First-principles data

[WC] L12 TiCo₃ (#221), -1.5% biaxial strain in the (110) plane: magnetization M = 0.00 Bohr magnetons per atom
[MACE-MPA-0 (machine-learned potential)] cubic TiRuPtZn (#216): ΔHf = -0.64 eV/atom
[DFT-r2SCAN] tetragonal NbRu₂Cu (#123): calculated VBM–CBM gap = 0.00 eV
[AM05+U] BaLaFeSnO6 (Pc), spins alternating (001) planes (remark: doubtful: it includes the strain energy of another functional's geometry): energy relative to the ferromagnetically initialized state = -24.23 meV per Fe atom